Si–O bond cleavage in Si(OSiH3)(OH)2-OSiH3 (a cluster model of SiO2) by OH⁻ in aqueous solution (1 further explicit water, etchant at 1 mol/L, associative path) was studied in ωB97M-V/SMD//B3LYP-D4 (remark: this method missed its lab check; with so few waters the separated reactants lie too high, so the etchant seems too reactive), where its E_el(reactant complex) − E_el(separated reactants) equals -92.1 kJ mol⁻¹, its ΔE_el(separated reactants → TS1, Si–O formation + H transfer) equals -45.2 kJ mol⁻¹, its E_el(adduct intermediate) − E_el(separated reactants) equals -95.0 kJ mol⁻¹, its electronic energy of the second transition state (Si–O bond breaking) with respect to the isolated reactants equals -67.0 kJ mol⁻¹ and its electronic energy ΔE of the product complex referenced to the free reactants equals -92.2 kJ mol⁻¹.

Within ωB97M-V/SMD//B3LYP-D4, the rupture of the Si–N linkage of the SiF2-NH moiety in a ring-shaped silicon nitride model cluster, SiF2NH(SiH2NH)3, by the OH⁻ ion in water (3 further explicit waters, etchant at 1 mol/L, associative path) (remark: this method missed its lab check) is found to have an E_el(reactant complex) − E_el(separated reactants) of -49.5 kJ mol⁻¹, an electronic energy of the first transition state (Si-O bond formation) relative to the separated reactants of -27.4 kJ mol⁻¹, an E_el(INT1, adduct) − E_el(separated reactants) of -48.1 kJ mol⁻¹, an electronic energy of TS2 (2 H transfers) relative to the separated reactants of -46.5 kJ mol⁻¹, an E_el(INT2, adduct) − E_el(separated reactants) of -134.0 kJ mol⁻¹ and a ΔE(TS3, H transfer) relative to isolated reactants of -70.0 kJ mol⁻¹.

NH2O⁻ attack on GeH3-H in water leading to Ge–H cleavage (3 further explicit waters, etchant at 1 mol/L, direct path with no adduct) was studied in ωB97M-V/SMD//B3LYP-D4 (remark: this method missed its lab check), where its E_el(reactant complex) − E_el(separated reactants) equals -16.6 kJ mol⁻¹, its electronic energy ΔE of the intermediate (scissile bond broken, incoming group attached to the center) with respect to the free reactants equals 63.8 kJ mol⁻¹, its electronic energy change from the isolated reactants to transition state 2 (hydrogen transfer) equals 88.0 kJ mol⁻¹ and its electronic energy ΔE of the product complex referenced to the free reactants equals -11.7 kJ mol⁻¹.

Within ωB97M-V/SMD//B3LYP-D4, the aqueous cleavage of the Si-O bond of Si(CH2CH2CF3)(CH3)2-OSiH3 (a cluster model of a silylated oxide or low-k film) by water (helped by H3PO4) (3 further explicit waters, etchant at 1 mol/L, direct path with no adduct) (remark: this method missed its lab check) is found to have an E_el(reactant complex) − E_el(separated reactants) of -42.2 kJ mol⁻¹, an electronic energy of the transition state relative to the separated reactants (Si-O forms, Si-O breaks and 2 H transfers) of 29.9 kJ/mol and an electronic energy ΔE of the product complex referenced to the free reactants of -30.8 kJ mol⁻¹.

the reaction of the F⁻ anion with Zr(OH)3–OZr(OH)3 (model compound for ZrO2) that cleaves the Zr–O linkage in water (2 further explicit waters, etchant at 1 mol/L, a path on which the metal first binds the new group) was studied in ωB97M-V/SMD//B3LYP-D4 (remark: this method missed its lab check; includes the metal's uptake of water; the metal may hold too few waters; forms with a further bridge, which can be much lower, were left out), where its E_el(reactant complex) − E_el(separated reactants) equals -119.2 kJ mol⁻¹, its electronic energy of the first transition state (Zr-F bond formation) relative to the separated reactants equals -95.6 kJ mol⁻¹, its electronic energy change from the separated reactants to the first intermediate (metal bearing a new group other than water, bond still intact) equals -164.3 kJ mol⁻¹, its electronic energy change from the isolated reactants to transition state 2 (hydrogen transfer) equals -107.9 kJ mol⁻¹, its electronic energy ΔE of intermediate 2 measured from the isolated reactants, with the bond retained and a new non-aqua ligand on the metal equals -162.7 kJ mol⁻¹ and its electronic energy change from the separated reactants to transition state 3 (Zr-O bond dissociation) equals -115.8 kJ mol⁻¹.

Within ωB97M-V/SMD//B3LYP-D4, the GeF3-NHGe(OH)3 + H2O2 reaction (aq, Ge–N cleavage, O–O retained, cluster model of oxidized Ge nitride surface) (3 further explicit waters, etchant at 1 mol/L, associative path) (remark: this method missed its lab check) is found to have an E_el(reactant complex) − E_el(separated reactants) of -43.0 kJ mol⁻¹, an electronic energy of the first transition state (Ge-O bond formation) relative to the separated reactants of -38.7 kJ mol⁻¹, an E_el(INT1, adduct) − E_el(separated reactants) of -76.4 kJ mol⁻¹, an electronic energy change from the isolated reactants to transition state 2 (hydrogen transfer) of -73.5 kJ mol⁻¹, an E_el(INT2, adduct) − E_el(separated reactants) of -90.7 kJ mol⁻¹ and an electronic energy of the third transition state (2 hydrogen transfers) with respect to the isolated reactants of -56.4 kJ mol⁻¹.

the aqueous cleavage of the Ga-N bond of Ga(NH2)2(NH3)-NHGa(NH2)2(NH3) (a cluster model of GaN) by H2O2 (keeping its O-O bond) (3 further explicit waters, etchant at 1 mol/L, a path on which the metal first binds the new group) was studied in ωB97M-V/SMD//B3LYP-D4 (remark: this method missed its lab check; includes the metal's uptake of water; the metal may hold too few waters; forms with a further bridge, which can be much lower, were left out), where its E_el(reactant complex) − E_el(separated reactants) equals -220.9 kJ mol⁻¹, its electronic energy of the first transition state (Ga-O bond formation) relative to the separated reactants equals -189.8 kJ mol⁻¹, its E_el(intermediate) − E_el(separated reactants) with the bond intact and a new non-H2O ligand on the metal equals -212.3 kJ mol⁻¹, its electronic energy of the second transition state (Ga–N bond breaking) with respect to the isolated reactants equals -162.7 kJ mol⁻¹ and its electronic energy ΔE of the product complex referenced to the free reactants equals -220.6 kJ mol⁻¹.

SiF3-Si(SiH3)(GeH3)2 as a SiGe cluster model, Si-Si bond oxidized by CH3CO3H(aq) (3 further explicit waters, etchant at 1 mol/L, multistep oxidation) was studied in ωB97M-V/SMD//B3LYP-D4 (remark: this method missed its lab check), where its E_el(reactant complex) − E_el(separated reactants) equals -35.9 kJ mol⁻¹, its ΔE_el(separated reactants → TS1, Si–O formation + H transfer) equals -22.6 kJ mol⁻¹, its E_el(adduct intermediate) − E_el(separated reactants) equals -41.5 kJ mol⁻¹, its E_el(TS2) − E_el(separated reactants) for Si-O bond formation, Si-Si and O-O bond cleavage and H transfer equals -16.3 kJ mol⁻¹ and its electronic energy ΔE of the product complex referenced to the free reactants equals -569.0 kJ mol⁻¹.

Within ωB97M-V/SMD//B3LYP-D4, Si(OSiH3)F2–OSiH3 + H2O (aqueous Si–O cleavage, SiO2 cluster model) (1 further explicit water, in pure water, associative path) (remark: this method missed its lab check) is found to have an E_el(reactant complex) − E_el(separated reactants) of -25.8 kJ mol⁻¹, an electronic energy of the first transition state (Si-O bond formation) relative to the separated reactants of -16.0 kJ mol⁻¹, an E_el(INT1, adduct) − E_el(separated reactants) of -22.5 kJ mol⁻¹, an electronic energy of TS2 (2 H transfers) relative to the separated reactants of 13.1 kJ mol⁻¹, an E_el(INT2, adduct) − E_el(separated reactants) of -9.8 kJ mol⁻¹ and an electronic energy change from the separated reactants to transition state 3 (Si-O bond dissociation) of -5.8 kJ mol⁻¹.

Si–O bond cleavage in Si(OSiH3)(OH)F-OSiH3 (a cluster model of SiO2) by aqueous F⁻ in the presence of NH4⁺ (3 further explicit waters, etchant at 1 mol/L, its parts already together, associative path) was studied in ωB97M-V/SMD//B3LYP-D4 (remark: this method missed its lab check), where its E_el(reactant complex) − E_el(separated reactants) equals -50.5 kJ mol⁻¹, its electronic energy of the first transition state (Si-F bond formation) relative to the separated reactants equals -54.6 kJ mol⁻¹, its E_el(INT1, adduct) − E_el(separated reactants) equals -75.3 kJ mol⁻¹, its electronic energy of TS2 (2 H transfers) relative to the separated reactants equals 0.7 kJ mol⁻¹, its E_el(INT2, adduct) − E_el(separated reactants) equals -2.5 kJ mol⁻¹ and its electronic energy change from the separated reactants to transition state 3 (Si-O bond dissociation) equals 1.1 kJ mol⁻¹.

Si nitride Si-N bond cleavage by HF2⁻ (Si(NH2)2(OH)-NHSiH3 cluster, aqueous phase) (1 further explicit water, etchant at 1 mol/L, associative path) was studied in ωB97M-V/SMD//B3LYP-D4 (remark: this method missed its lab check; with so few waters the separated reactants lie too high, so the etchant seems too reactive), where its E_el(reactant complex) − E_el(separated reactants) equals -40.7 kJ mol⁻¹, its electronic energy of the first transition state (Si-F bond formation) relative to the separated reactants equals -18.7 kJ mol⁻¹, its E_el(INT1, adduct) − E_el(separated reactants) equals -100.1 kJ mol⁻¹, its electronic energy change from the isolated reactants to transition state 2 (hydrogen transfer) equals -4.1 kJ mol⁻¹, its E_el(INT2, adduct) − E_el(separated reactants) equals -14.8 kJ mol⁻¹ and its ΔE(TS3, H transfer) relative to isolated reactants equals -10.1 kJ mol⁻¹.

the aqueous oxidation of the Si-Sb bond of SiH2(OH)-SbH2 (a cluster model of antimony-doped silicon) by H2O2 with F⁻ (3 further explicit waters, etchant at 1 mol/L, its parts already together, multistep oxidation) was studied in ωB97M-V/SMD//B3LYP-D4 (remark: this method missed its lab check; a structure keeps a stray imaginary mode), where its E_el(reactant complex) − E_el(separated reactants) equals -41.5 kJ mol⁻¹.

the water-phase oxidation of Si-H in the SiGe model cluster SiH(GeH3)2-H by peroxyacetic acid with HF (3 further explicit waters, etchant at 1 mol/L, its parts already together, one-step oxidation) was studied in ωB97M-V/SMD//B3LYP-D4 (remark: this method missed its lab check), where its E_el(reactant complex) − E_el(separated reactants) equals -25.3 kJ mol⁻¹, its electronic energy of the transition state relative to the separated reactants (Si-O forms, H-O forms, Si-H breaks, O-O breaks and 4 H transfers) equals 97.9 kJ/mol and its electronic energy ΔE of the product complex referenced to the free reactants equals -450.6 kJ mol⁻¹.

the Ge-Ge bond oxidation by aqueous H2SO5 in wet etching of germanium (modeled as a GeH(OH)2-GeH3 cluster) (3 further explicit waters, etchant at 1 mol/L, its parts already together, multistep oxidation) was studied in ωB97M-V/SMD//B3LYP-D4 (remark: this method missed its lab check), where its E_el(reactant complex) − E_el(separated reactants) equals -50.0 kJ mol⁻¹, its electronic energy of the first transition state (Ge-O bond formation) relative to the separated reactants equals -13.6 kJ mol⁻¹, its E_el(INT1, adduct) − E_el(separated reactants) equals -25.5 kJ mol⁻¹, its electronic energy change from the isolated reactants to transition state 2 (hydrogen transfer) equals -18.8 kJ mol⁻¹, its E_el(INT2, adduct) − E_el(separated reactants) equals -37.1 kJ mol⁻¹ and its electronic energy ΔE of the product complex referenced to the free reactants equals -443.2 kJ mol⁻¹.

Within ωB97M-V/SMD//B3LYP-D4, cleavage of the lateral-edge Si-O bond of SiF-O at a corner of the Si6O9 prism cluster for SiO2, other corners H-terminated, by HF in aqueous solution (3 further explicit waters, etchant at 1 mol/L, associative path) (remark: this method missed its lab check) is found to have an E_el(reactant complex) − E_el(separated reactants) of -26.2 kJ mol⁻¹, a ΔE_el(separated reactants → TS1, Si–F formation + H transfer) of -5.4 kJ mol⁻¹, an E_el(INT1, adduct) − E_el(separated reactants) of -34.4 kJ mol⁻¹, an electronic energy of the second transition state (formation of the Si–O bond) with respect to the isolated reactants of -4.1 kJ mol⁻¹, an E_el(INT2, adduct) − E_el(separated reactants) of -20.8 kJ mol⁻¹ and a ΔE(TS3, H transfer) relative to isolated reactants of -19.6 kJ mol⁻¹.

Within ωB97M-V/SMD//B3LYP-D4, the aqueous oxidation of the Si-Si bond of SiF3-Si(SiH3)(GeH3)2 (a cluster model of SiGe) by HO2⁻ (3 further explicit waters, etchant at 1 mol/L, multistep oxidation) (remark: this method missed its lab check) is found to have an E_el(reactant complex) − E_el(separated reactants) of -34.2 kJ mol⁻¹, an E_el(adduct intermediate) − E_el(separated reactants) of -125.2 kJ mol⁻¹, an E_el(TS2) − E_el(separated reactants) for Si-O bond formation, Si-Si and O-O bond cleavage and H transfer of -81.4 kJ mol⁻¹ and an electronic energy ΔE of the product complex referenced to the free reactants of -650.4 kJ mol⁻¹.